DFT results

a shorted capacitor of polar (Pca21) Hf0.5Zr0.5O2 (111) between Ir(111) electrodes, 6 cation planes thick, ordered alloy, fcc Ir strained to fit the film, abrupt single-domain model, polarization counted from cubic fluorite, polarized from bottom to top, with one O vacancy just above cation plane 5 from the bottom (by its place in the cubic fluorite), on a site that is fourfold in the bulk, one per 45 Å², neutral cell, planes counted from the interface that the polarization points away from by r2SCAN+rVV10 (remark: not checked against measurements) -> average Bader charge of the cations in cation plane 1 2.60 e, average Bader charge of the cations in cation plane 2 2.67 e, average Bader charge of the cations in cation plane 3 2.67 e, average Bader charge of the cations in cation plane 4 2.67 e, average Bader charge of the cations in cation plane 5 2.64 e, average Bader charge of the cations in cation plane 6 2.45 e
orthorhombic (Pca2_1) Hf$_{0.5}$Zr$_{0.5}$O$_{2}$(001) ferroelectric capacitor with Ti-terminated TiN(111) electrodes at zero bias, 8 cation planes thick, ordered alloy, rock-salt TiN strained to fit the film, single domain, polarization counted from cubic fluorite, with Al in place of all the outermost cations and 1/2 O removed for each outermost cation at its top interface, polarized away from the top interface, planes counted from the interface that the polarization points away from by r2SCAN+rVV10 (remark: not checked against measurements; the film became distorted at an interface) -> average Bader charge of the cations in cation plane 1 1.97 e, average Bader charge of the cations in cation plane 2 2.66 e, average Bader charge of the cations in cation plane 3 2.67 e, average Bader charge of the cations in cation plane 4 2.67 e, average Bader charge of the cations in cation plane 5 2.67 e, average Bader charge of the cations in cation plane 6 2.64 e
short-circuited Pt(110)/ZrO$_{2}$(001)/Pt(110) capacitor with a monoclinic (P21/c) film, 8 cation planes thick, clamped to the polar phase's lattice, twofold axis a along the polar phase's long axis, fcc Pt strained to fit the film, abrupt single-domain model, planes counted from an interface, mean of both sides by r2SCAN+rVV10 (remark: not checked against measurements; the electrode is strained by up to 5.3%; an electrode reconstructed) -> average Bader charge of the cations in cation plane 1 2.55 e, average Bader charge of the cations in cation plane 2 2.67 e, average Bader charge of the cations in cation plane 3 2.67 e, average Bader charge of the cations in cation plane 4 2.67 e
a shorted capacitor of tetragonal (P4mm) PbTiO3 (001) between Ni-ended NiAl(001) electrodes, 16 cation planes thick, ending in TiO2 below and PbO above, CsCl-type NiAl strained to fit the film, abrupt single-domain model, polarized away from the top interface, planes counted from the interface that the polarization points away from by r2SCAN+rVV10 (remark: not checked against measurements) -> average Bader charge of the cations in cation plane 1 1.34 e, average Bader charge of the cations in cation plane 2 2.31 e, average Bader charge of the cations in cation plane 3 1.43 e, average Bader charge of the cations in cation plane 4 2.31 e, average Bader charge of the cations in cation plane 5 1.44 e, average Bader charge of the cations in cation plane 6 2.31 e